Within DFT (PBEsol), the band of the symmetric N-C stretch of CH3 bonded to N (one mode per cell) at the reacting site after the step O-H* + SiMe2(NMe2)2 → O-SiMe2(NMe2)* + HNMe2 on (101) surface of α-cristobalite SiO2 with 4.9 Q³ silanols/nm² (computational cell 1.6 nm² in area) (remark: the product may have lower forms) is found to have a mean length of the stretching bonds of 1.468 Å.